[r2SCAN+rVV10//rev-vdW-DF2] surface reaction SiI₃N(C(CH₃)(NCH(CH₃)₂))(CH(CH₃)₂)(ads) → SiI₂N(C(CH₃)(NCH(CH₃)₂))(CH(CH₃)₂)(ads) + I(ads) on CoSi₂(111) (Si termination) (remark: the same calculation in rev-vdW-DF2 missed its lab check): apparent activation energy relative to the gas-phase reactant = -0.11 eV
[ωB97X-D3(BJ)] gaseous InH3(AsH3), name: (arsine)trihydridoindium: In–H interatomic distance (central atom to ligand) = 1.727 Å, In–As separation = 2.801 Å, As–In–H interatomic angle = 96 °, ∠H–In–H = 119 °
[harmonic transition-state theory on RPBE//rev-vdW-DF2] Ta(CH₃)₃Cl₂ + AlH(CH₃)₂ → Ta(CH₃)₃Cl + AlH(CH₃)₂Cl reaction with all species adsorbed on Al-terminated Al₃Ta(110) (remark: DFT didn't follow the whole path): log10 kb (s⁻¹ per site, unit coverages) at 300 °C = -4.0
[HSEsol] hexagonal gallium nitride, substitutional Cr impurity at the Ga site (Cr_Ga), in its lowest form at each charge (remark: not checked against measurements): lowest diagonal component of the elastic dipole tensor in its principal axes, for charge state +1 and a Fermi level at the valence band edge (positive if it swells the crystal) = -3.4 eV, intermediate principal value of the elastic dipole tensor (positive = expansive) for charge state +1, Fermi level at the VBM = 0.3 eV, P_max(q = +1, EF = E_VBM), largest eigenvalue of the elastic dipole tensor (positive = expansion) = 0.3 eV
[DD-r2SCAN] α-alumina (R3̄c), vacancy-vacancy pair (V_O–V_Al), in its lowest form at each charge (remark: not checked against measurements): relaxation volume in charge state +1 with the Fermi level at the valence band maximum = 4.5 Å3, relaxation volume of the defect with charge +1, electron chemical potential at the CBM = 12.6 Å3
[HSE06 + Boltzmann transport with a constant mean free path] AuCd₃ (P6₃cm), r2SCAN structure (remark: not checked against measurements): transverse orbital magnetoresistance ratio averaged over three axes for field times mean free path of 100 T nm = 9.2 %, transverse orbital magnetoresistance ratio averaged over three axes for field times mean free path of 1000 T nm = 120 %, longitudinal orbital MR (three-axis average, field × mean free path = 100 T nm) = 4.7 %, longitudinal orbital MR (three-axis average, field × mean free path = 1000 T nm) = 44 %
[DD-RSH-CAM] tungsten trioxide (P2₁/c), substitutional B impurity at the W site (B_W) (remark: this charge state isn't settled): dNN(B–O) at q = +3 = 1.35 Å, B off-site displacement, q = +3 = 1.50 Å, dNN(B–O) at q = +2 = 1.35 Å, B off-site displacement, q = +2 = 1.44 Å, dNN(B–O) at q = 0 = 1.39 Å, B off-site displacement, q = 0 = 1.05 Å
[HSE06 on r2SCAN geometries] a-InGaO (In:Ga = 3:1), Ga atom (bonded to 5 O at 1.85 to 2.08 Å), defect-free, quenched sample 3 (remark: such values missed their lab check; a learned potential made the glass): ⁷¹Ga NMR quadrupolar coupling parameter C_Q = -7.0 MHz